DFT results

compound & method & remark & reaction energy (each species adsorbed separately) [eV] \\
\hline
C$_{6}$H$_{6}$(a) + O(a) → cyclo[CCHCHCHCHCH](a) + OH(a) step on the Ir(211) slab & RPBE//rev-vdW-DF2 & not checked against measurements & 0.76 \\
the reaction SiH3N(C(CH3)(NCH(CH3)2))(CH(CH3)2)* → SiH2N(C(CH3)(NCH(CH3)2))(CH(CH3)2)* + H* on Co/Si-terminated CoSi(100) & RPBE//rev-vdW-DF2 & not checked against measurements & -0.20 \\
BCl* → B* + Cl* on Mo(111) & optB88-vdW//rev-vdW-DF2 & not checked against measurements & -0.79 \\
CHC* decomposition to C2* + H* over Mo/N-terminated β-Mo$_{2}$N(001) & optB88-vdW//rev-vdW-DF2 & not checked against measurements & 0.14 \\